DFT results

When WMoTe4 (P-3m1) is calculated with rev-vdW-DF2 (remark: doubtful), the hole mass (harmonic mean over directions) is 0.564 m_e.
When Ba$_{2}$ZrPbO$_{6}$ (P4/mmm, No. 123) is calculated with PBE (remark: doubtful), the hole mass (harmonic mean over directions) is 1.361 m_e.